When CH₃CCHCCH* → CH₂CCHCCH* + H* on Mo(321) is calculated with harmonic transition-state theory on RPBE//rev-vdW-DF2, the lg(k_fwd/s⁻¹) at 200 °C is 8.1, the lg(k_fwd/s⁻¹) at 300 °C is 8.9, the lg(k_fwd/s⁻¹) at 400 °C is 9.4 and the lg(k_rev/s⁻¹) at 300 °C, site-normalised, unit coverages is 7.0.

When the reaction Ru(EtCp)2* → Ru(EtCp)* + (EtCp)* on Ru(10-15) precovered with 1.2 (EtCp) per nm² (simulation cell of 1.69 nm² in the surface plane) is calculated with harmonic transition-state theory on optB88-vdW//rev-vdW-DF2 (remark: the same calculation in rev-vdW-DF2 missed its lab check on clean surfaces' barriers; an adsorbed state may be short-lived; may be too fast, as any rise to the separated fragments isn't counted), the lg(k_fwd/s⁻¹) at 200 °C is 12.2, the lg(k_fwd/s⁻¹) at 300 °C is 12.3 and the lg(k_fwd/s⁻¹) at 400 °C is 12.4.